DFT results

r²SCAN+U gives K₂NpF₈ (I4/mmm) an E_hull of 25 meV atom⁻¹ and a crystal density of 3.65 g/cm3. r²SCAN gives K₂Ga₂O(BO₃)₂ (P321) an in-plane (ab) hole effective mass of 4.4 m_e and a hole effective mass along the c axis of 13 m_e.